{"formula": "Cu2Ca3O4Br2", "sg": "No. 139", "xc": "r2SCAN+rVV10", "G [GPa]": 40.4, "Young's modulus [GPa]": 98.3, "Poisson ratio": 0.22, "crystallographic density Dx [g/cm^3]": 4.54, "bulk modulus of elasticity [GPa]": 35.5, "universal anisotropy index A^U": 3.9}